DFT results

TaNbAg in P4/nmm
functional: HSE06
formation enthalpy: 0.1 eV per atom

BaCa3Ir2Ag2N2 in Fmmm
functional: rev-vdW-DF2
calculated energy gap: 0.0 eV

CsRb3Ni2O4 in Amm2
functional: HSE06
mean atomic volume: 24 Å3/atom

ordered Mo0.5W0.5S3 in C2/m
functional: HISS
remark: doubtful: the cell and its end members may not have kept one structure
ΔE_mix vs. Imma MoS3 and Imma WS3: -10.01 meV per atom

V3W5 in Im-3m, +1.5% biaxial strain in the (110) plane
functional: PBEsol
calculated energy gap: 0.0 eV

Ta2MoLi in P4/mmm
functional: PBEsol
mean atomic volume: 16 Å3/atom

Ti6AlSi in P-6m2
functional: HSE06
average DOS within approximately ±0.2 eV of the Fermi level: 0.426 states/eV per atom

TaRuIrRh in Pmmm, on the lattice of TaRuIrCo
functional: HISS+SOC
average DOS within approximately ±0.2 eV of the Fermi level: 0.368 states/eV per atom
Fermi-surface average of vF: 7.279 10⁵ m/s

YScAu2Ga2 in C2/m
functional: r²SCAN+D3(BJ)-ATM
mean atomic volume: 19 Å3/atom

In4SSeTe4 in Pm
functional: HSE06+D3(BJ)
calculated energy gap: 0.2 eV

GaBP2 in P3m1, -3% biaxial strain in the (0001) plane
functional: HSE06
remark: without LO-TO splitting
highest optical phonon frequency at Γ: 771 cm^-1

RbKAuBi in Ama2
functional: r2SCAN
remark: doubtful
average high-frequency dielectric constant: 7.605
n_avg (long-wavelength limit, mean over directions): 2.758

ordered Sc0.5Al0.5N in P3m1
functional: LDA
mean atomic volume: 12 Å3/atom

rocksalt tantalum monoxide
functional: r2SCAN
volumetric mass density: 14.72 g cm⁻³
mean nearest-neighbour distance: 2.231 Å
a-axis length: 4.463 Å
average O-site bond length (6 nearest neighbors): 2.231 Å
experiment: a = 4.422 Å (NaCl type)

ScInSb2Se6 in Pm
functional: PET-OMat-S+D3(BJ) (machine-learned potential)
formation enthalpy: -0.7 eV per atom

ordered PbGe0.25Sn0.75 in Amm2
functional: PBEsol
average DOS within approximately ±0.2 eV of the Fermi level: 0.202 states/eV per atom

ordered Cs0.5Na0.5S in Imm2
functional: LDA
direction-averaged hole mass mh (harmonic mean): 1.774 m_0

Pb4SnS3Te2 in Imm2
functional: r2SCAN
remark: doubtful: the cells may differ in a second way, such as a distortion that only some of them made, so their differences needn't come from the stated change
volumetric mass density: 7.293 g cm⁻³
mean nearest-neighbour distance: 3.004 Å
lattice parameter c: 21.82 Å
Te–neighbour distance averaged over the 6 closest atoms: 3.172 Å

Sc2TiCu3 in Cmmm
functional: MACE-MPA-0 (machine-learned potential)
remark: without LO-TO splitting
highest optical phonon frequency at Γ: 189 cm^-1

GeBi2Se4 in R3m
functional: HSE06
electron effective mass m*: 0.22 m_0

SrZnO2 (strontium zinc oxide) in R-3m
functional: PBEsol
electron effective mass m*: 0.27 m_0

Zr2HfNbSe8 in C2/m
functional: vdW-DF
mean atomic volume: 27 Å3/atom

K2PdSe2 in Immm
functional: CHGNet 0.3.0 (machine-learned potential)
lowest zone-center optical phonon frequency (negative if imaginary): 35.73 cm^-1

MgZn3Se2Te2 in C2
functional: LDA+U
direction-averaged hole mass mh (harmonic mean): 0.303 m_0